wurtzite ZnO in P63mc, Ag on Zn's site next to Sn on Zn's site, in its lowest form at each charge by DD-r2SCAN (remark: not checked against measurements) -> transition level ε(2+/+) measured from the VBM 0.76 eV, pressure derivative of the (+2/+1) level position above the valence-band maximum -10 meV/GPa, shift per unit pressure of the (+2/+1) trap depth measured from the conduction band edge, E_C − E_T 25 meV/GPa
a-Ga2O3, one triplet O2 molecule, guest in the most stable position of one cell, its centre 2.08 Å from the nearest atom of the empty glass, nearest guest–host pair O–O at 2.57 Å by PBE0-D3(BJ) on r2SCAN+rVV10 geometries (remark: not checked against measurements; a learned potential made the glass; the search can miss sites where the gas takes an electron or reacts) -> solution energy (relative to the free gas, negative if bound) 0.79 eV
tungsten silicide in I4/mmm, interstitial N atom, NH3 and H2 partial pressures of 1 bar each, compound formation neglected by RPBE on rescaled r2SCAN geometries (remark: not checked against measurements) -> log10 of the nitrogen solubility (atoms per host atom) at 100 °C -49.6, log10 of the nitrogen solubility (atoms per host atom) at 400 °C -27.0, log10 of the nitrogen solubility (atoms per host atom) at 800 °C -16.3
reaction Si2Cl6* → 2 SiCl3* on Co/Si-terminated CoSi(100) precovered with 2.6 acac per nm², 1.56 nm² cell, acac: acetylacetonate by r2SCAN+rVV10//rev-vdW-DF2 (remark: the same calculation in rev-vdW-DF2 missed its lab check on clean surfaces' barriers; a lower path, on which other bonds change too, may exist; the slab's lower magnetic state isn't used) -> E_TS − E_IS, with the adsorbed reactant as initial state 2.42 eV, transition-state energy referenced to the vapor-phase reactant 1.87 eV
rutile SnO2 in P42/mnm, S on O's site, net spin 0 μB at charge +2 and 1 μB at charge +1, in a metastable form at charge +2 by r2SCAN meta-GGA (remark: one charge is never the lowest (negative U); one vibration describes it poorly; from an extrapolated curve; such values missed their lab check) -> Huang-Rhys parameter for charge state +2, from the relaxed geometry of charge state +1 62, Huang-Rhys parameter for charge state +1, from the relaxed geometry of charge state +2 92
short-circuited thin-film capacitor of (001)-oriented P4mm PbTiO3 contacted by the RuO2 planes of two SrRuO3(001) electrodes, 17-cation-plane film, PbO termination, cubic perovskite SrRuO3 electrodes coherently strained to the film, sharp single-domain model, top terminal cation plane fully Ca-substituted, polarization pointing down, away from the top interface by PBEsol with a finer k-mesh on r2SCAN+rVV10 geometries (remark: the same calculation in HSE06 missed its lab check; sensitive to spin; a band edge is near the Fermi level in r2SCAN+rVV10, so carriers may spill into the film) -> conduction-band offset from the electrode Fermi level (P away from the interface) 1.16 eV, E_C − E_F at the interface that the polarisation points towards -0.05 eV, Φ_p (P pointing away from the interface) 0.46 eV, Schottky barrier for holes Φ_Bp (P toward the contact) 1.67 eV
[MoO3(HPO4)]²⁻ dissolved in water, tetrahedral, singlet, ligand bound by 1 phosphoryl O, protonated at phosphoryl O; ligand, in any protonation state: phosphate by B3LYP-D4/C-PCM with no outer waters -> max. harmonic vib. freq. 3764 1/cm
bare (111)-oriented rhodium surface, ordered monolayer of the amine C10H6F17N (R-NH2 → RNH2*, R = 1H,1H,2H,2H-perfluorodecyl) by optB88-vdW on rev-vdW-DF2 geometries (remark: this kind of calculation missed its lab check) -> energetically most favorable coverage on a per-molecule basis (out of 2.3, 2.68 and 3.22) 2.68 molecules/nm²
a-As2Se3, reaction As-Se + HF → As-F + H-Se of one molecule with one As-Se bond, for one representative 2.4 Å As–Se bond, attacked As coordinated by 3 Se, leaving Se by 2 As, As–Se–As angle 100° by PBE0-D3(BJ) on r2SCAN+rVV10 geometries (remark: not checked against measurements; a learned potential made the glass) -> encounter complex energy relative to the infinitely separated molecule and glass -0.34 eV
TiN/o-Hf0.5Zr0.5O2/TiN stack in short circuit ((001)-oriented Pca2_1 film, Ti-terminated (111) electrodes), 8-cation-plane film, ordered alloy, TiN (rock salt) strained in-plane to the film, abrupt interfaces, single domain, P referenced to cubic fluorite, top interface short of 1/2 O per outermost cation, P pointing away from the top interface by LDA on r2SCAN+rVV10 geometries (remark: not checked against measurements; the film became distorted at an interface) -> out-of-plane E-field in the film (negative if depolarizing) -3.3 MV/cm
dimerized Si(100) slab (2×1 reconstruction, one terminal H per dimer atom), band of the bend of CH bonded to two C (the 5th highest in wavenumber of 9 such; 2 modes per cell) at the reacting site after the step Si-H* + SiPh(OMe)3 → Si-SiPh(OMe)2* + MeOH, 1.2 nm² per periodic cell by r2SCAN+rVV10 (remark: the product may have lower forms) -> intensity-weighted band center in the harmonic approximation 1003 1/cm, harmonic wavenumber ν̃ of the deuterated analogue (D instead of H) 825 1/cm
amorphous In-Zn oxide (In:Zn = 1:1), O atom (bonded to 3 In and 1 Zn; 2.88 Å from the defect) at interstitial H (charge -1; as a hydroxyl; nearest metals In at 2.5 Å, In at 2.5 Å, In at 2.7 Å, Zn at 2.8 Å and In at 2.9 Å) by r2SCAN meta-GGA (remark: not checked against measurements; a learned potential made the glass; it may ionize in a larger cell; metals trap two of the electrons, and in HSE06 such forms are almost never as stable as charge +1; without the cell's charged background, about 0.2 eV higher per unit of positive charge; with the core hole its sign may differ) -> initial-state ΔBE(O 1s) vs. the O mean in the defect-free film 0.07 eV, initial-state oxygen 1s core-electron binding energy minus that of the same atom without the defect 0.06 eV
free-standing (010) slab of polar orthorhombic (Pca21) HfO2 with 4 cation layers, polar axis along c, 2 O per surface replaced by 2 F each, per 26 Å² cell by one-shot HSE06 on r2SCAN+rVV10 orbitals and geometries (remark: not checked against measurements; the bare film is only metastable; it may have no barrier to the lower form; only metastable) -> total-energy change per oxygen atom of the bare film replaced by 2 F, with uptake of HF and release of H2O (exothermic if negative) -2.335 eV, change in ionization potential relative to the bare film (from the bulk VBM, averaged over both surfaces) 1.03 eV
amorphous In-Ga-Zn oxide (In:Ga:Zn = 3:2:1), defect-free, quenched sample 5 by r2SCAN ΔSCF (remark: such values missed their lab check; a learned potential made the glass) -> shift in the average binding-energy separation (O 1s minus In 3d) with respect to crystalline In2O3 0.09 eV, shift in the mean binding-energy separation (O 1s minus Ga 2p) with respect to crystalline β-Ga2O3 -0.33 eV, shift in the average binding-energy separation (O 1s minus Zn 2p) with respect to crystalline ZnO -0.35 eV
a-Ga-Zn-O (cation ratio Ga:Zn = 5:1), O atom (bonded to 2 Ga and 1 Zn at 1.84 to 2.11 Å), quenched, defect-free, sample ID 4 by r2SCAN meta-GGA (remark: such values missed their lab check; a learned potential made the glass) -> ¹⁷O QCC (C_Q) 3.78 MHz, EFG asymmetry parameter η 0.47
freestanding Hf0.5Zr0.5O2 membrane with (101) faces and 6 cation layers, derived from the tetragonal P42/nmc polymorph, indexed on a 3.6 × 3.6 × 5.2 Å cell, Hf and Zr in alternate planes, with 2 H2O taken up on each face, doped with 1 La for Hf and 1 interstitial H per 45 Å² cell, dopants in the second cation layer at the face with the higher vacuum level before doping by LDA on r2SCAN+rVV10 geometries (remark: not checked against measurements; sensitive to the arrangement of H) -> dopant-induced change in the vacuum energy difference across the slab (surface with higher E_vac before doping minus the opposite surface) -0.29 eV
short-circuited Pt(111)/wurtzite AlN(0001)/Pt(111) capacitor, 8 cation planes thick, fcc Pt strained to fit the film, abrupt single-domain model, with 1 N removed and 1 O added for each outermost cation at its top interface, polarized away from the top interface by r2SCAN+rVV10 (remark: not checked against measurements; an electrode reconstructed; an electrode reconstructed in the reference capacitor; includes any change in the interface's reconstruction) -> change in total energy upon N replacement at the stoichiometric interface, relative to N2 and O2 at 0 K, uncorrected -3.18 eV per N replaced
InP in F-43m, As on P's site at the In core of the 30° Shockley partial, Burgers vector 1/6⟨112⟩, line along ⟨110⟩, glide plane (111), core structure: glide set, with its core atoms paired along the line, one defect per 16.7 Å of line by r2SCAN meta-GGA -> d_NN(As), bulk, q = 0 2.62 angstrom, Lowdin charge of As, bulk defect in charge state 0 -0.26 e, V_rel in bulk (charge state 0) 5.1 Å^3
wurtzite aluminium nitride, C dopant on a N site complexed with a Ti dopant on an Al site, charge +1, spin 1/2, about C3v symmetry, nucleus: Al with 4 N at 1.89 to 1.90 Å, 2.97 Å from the atom with the most spin by r2SCAN on HSE06 geometries -> aluminum-27 nuclear quadrupole coupling eQV_zz/h 1.48 MHz, Voronoi spin population of the atom -0.003 electrons
Mn/Ir(111) (single adatom, B step, triangular microfacet) by transition-state theory on RPBE with r2SCAN+rVV10's prefactor (remark: the same calculation in r2SCAN+rVV10 missed its lab check on barriers) -> intralayer hop rate per path on the terrace, 25 °C 2.9e+09 s⁻¹, intralayer hop rate per path on the terrace, 100 °C 1.1e+10 s⁻¹, intralayer hop rate per path on the terrace, 250 °C 5.2e+10 s⁻¹
a-In-Ga-O (cation ratio In:Ga = 2:1), O atom (bonded to 2 In and 1 Ga; 3.58 Å from the defect) at an O vacancy with one H 4.4 Å away (charge +1; as H on metal; the missing O was bonded to 1 In and 2 Ga; the metals nearest to the vacant site are Ga at 2.1 Å, Ga at 2.5 Å, In at 2.7 Å, In at 3.1 Å and Ga at 3.2 Å) by HSE06 on r2SCAN geometries (remark: such values missed their lab check; a learned potential made the glass) -> ¹⁷O QCC (C_Q) 4.30 MHz
cubic boron nitride, Cr dopant on a B site, charge +1, spin 1, about Td symmetry, nucleus: B with 4 N at 1.54 to 1.57 Å, 2.62 Å from the atom with the most spin, mean of 12 alike by HSE06 hybrid DFT -> C_Q(¹¹B) -0.43 MHz, EFG asymmetry parameter η 0.89, Voronoi spin population of the atom 0.011 electrons, s-orbital spin population in the atom's PAW sphere 0.003 electrons, atomic p spin population ρ_p (PAW sphere) 0.008 electrons
entrance-channel complex of the gas-phase SnCl2 + Ga(CH3)3 → Sn(CH3)Cl + Ga(CH3)2Cl exchange reaction, spin-zero state by PW6B95-D3(BJ)//ωB97X-D3(BJ) (remark: not checked against measurements) -> enthalpy minus the summed enthalpies of the isolated reactants, all at 298 K -14.8 kJ/mol
product complex of the gas-phase ligand exchange Sc(MeCp)3 + Al(CH3)3 → Sc(MeCp)2(CH3) + Al(MeCp)(CH3)2, spin-zero state by PW6B95-D3(BJ)//ωB97X-D3(BJ) (remark: not checked against measurements) -> enthalpy minus the summed enthalpies of the isolated reactants, all at 298 K -64.7 kJ/mol